Fe$_5$Al$_3$ (space group #229), (001) plane strained biaxially by +2% / r2SCAN (remark: doubtful) / orbital moment of the most magnetic element 0.048 μB / energy difference ΔE with respect to the unstrained lattice -9.553 meV atom⁻¹ / average in-plane normal stress (+ tensile, − compressive) -3.241 GPa
Tl$_2$LiMnH$_6$ (space group #164) / PBEsol / orbital moment of the most magnetic element -0.008 μB / Poisson's ratio ν$_H$ in the Hill approximation 0.302 / speed of sound (longitudinal, polycrystalline) 2.228 km/s / aggregate shear-wave velocity V$_S$ 1.186 km/s / Debye temperature from elastic constants 174.4 K
FeNiCu$_2$ (space group #119) / PBEsol / orbital moment of the most magnetic element 0.071 μB / Voigt–Reuss–Hill shear modulus 72.36 GPa / Hill-averaged Young's modulus 192.5 GPa / C11 237.2 GPa / C12 165.3 GPa / C13 162.2 GPa
RuNi$_3$Cu$_4$ (space group #115) / r2SCAN (remark: doubtful) / orbital moment of the most magnetic element 0.083 μB
TaMnPt2 (space group I4/mmm) / LDA / orbital moment of the most magnetic element 0.048 μB
Mn$_3$Sn (space group #194) / r2SCAN (remark: doubtful) / orbital moment of the most magnetic element 0.007 μB
Mn2CoGe (space group P4/mmm) / BEEF-vdW / orbital moment of the most magnetic element 0.020 μB
MnPd5Sb (space group P4/mmm) / LDA / orbital moment of the most magnetic element 0.026 μB / Poisson's ratio ν$_H$ in the Hill approximation 0.337 / speed of sound (longitudinal, polycrystalline) 4.997 km/s / aggregate shear-wave velocity V$_S$ 2.479 km/s / Debye temperature from elastic constants 330.7 K
CdNi5 (space group Cmmm) / r2SCAN (remark: doubtful) / orbital moment of the most magnetic element 0.047 μB
iron monoboride (space group #63), under uniaxial strain of +0.5% in the [010] direction / LDA / orbital moment of the most magnetic element 0.043 μB
FeNiAu$_2$ (space group #99) / LDA / orbital moment of the most magnetic element 0.078 μB
RuCo$_3$ (space group #187) / PBEsol / orbital moment of the most magnetic element 0.066 μB
NiCo6Pt (space group P-6m2) / LDA / orbital moment of the most magnetic element 0.061 μB / Poisson's ratio ν$_H$ in the Hill approximation 0.295 / speed of sound (longitudinal, polycrystalline) 6.120 km/s / aggregate shear-wave velocity V$_S$ 3.297 km/s / Debye temperature from elastic constants 496.9 K
MnAu2Sn (space group Fm-3m) / LDA / orbital moment of the most magnetic element 0.002 μB
Mn$_3$Ge (space group #221) / PBEsol / orbital moment of the most magnetic element 0.013 μB
Fe$_3$Ni (space group #71) / PBEsol / orbital moment of the most magnetic element 0.047 μB
CrPt4Ni3 (space group I4/mmm) / LDA / orbital moment of the most magnetic element 0.073 μB / Poisson's ratio ν$_H$ in the Hill approximation 0.314 / speed of sound (longitudinal, polycrystalline) 5.105 km/s / aggregate shear-wave velocity V$_S$ 2.660 km/s / Debye temperature from elastic constants 380.6 K
VMnCoPt (space group #47) / GAM (remark: doubtful) / orbital moment of the most magnetic element 0.025 μB
MnCo2Ge (space group Fm-3m), +3% biaxial strain in the (001) plane, other dimensions held / PBEsol / orbital moment of the most magnetic element 0.016 μB / energy difference ΔE with respect to the unstrained lattice 28.21 meV atom⁻¹ / average in-plane normal stress (+ tensile, − compressive) 12.52 GPa
Mn$_5$In$_2$Al (space group #139) / rVV10 / orbital moment of the most magnetic element 0.031 μB / Poisson's ratio ν$_H$ in the Hill approximation 0.287 / speed of sound (longitudinal, polycrystalline) 5.190 km/s / aggregate shear-wave velocity V$_S$ 2.837 km/s / Debye temperature from elastic constants 385.1 K
D03 trimanganese silicide, +1% uniaxial deformation along [111], cell otherwise fixed / PBEsol (remark: doubtful) / orbital moment of the most magnetic element 0.012 μB / energy difference ΔE with respect to the unstrained lattice 1.188 meV atom⁻¹ / axial stress under uniaxial loading (tensile positive) 4.017 GPa
TiCrIrZn (space group #216), -3% uniaxial deformation along [001], cell otherwise fixed / PBEsol / orbital moment of the most magnetic element 0.042 μB / energy difference ΔE with respect to the unstrained lattice 11.48 meV atom⁻¹ / axial stress under uniaxial loading (tensile positive) -8.980 GPa
TiMn2Mg (space group P4/mmm) / PBEsol (remark: doubtful) / orbital moment of the most magnetic element 0.015 μB
FePdS$_2$ (space group #187) / r2SCAN (remark: doubtful) / orbital moment of the most magnetic element 0.034 μB